Calculated properties

r2SCAN run on Pt3Si (C2/m), calculated at 300 K finished: median free path (heat carriers) = 8.5 nm, median speed (heat carriers) = 1.6 km/s, median lifetime (heat carriers) = 5.2 ps
r2SCAN+rVV10 run on Cs2Ga2As2O (C2/m), calculated at 300 K finished: median free path (heat carriers) = 26 nm, median speed (heat carriers) = 1.8 km/s, median lifetime (heat carriers) = 14 ps
r2SCAN run on ordered Ga0.25Al0.75P (P-43m), calculated at 600 K finished: median free path (heat carriers) = 92 nm, median speed (heat carriers) = 3.7 km/s, median lifetime (heat carriers) = 23 ps
r2SCAN+rVV10 run on KMnAs (P4/nmm), calculated at 300 K finished: median free path (heat carriers) = 23 nm, median speed (heat carriers) = 2.2 km/s, median lifetime (heat carriers) = 10 ps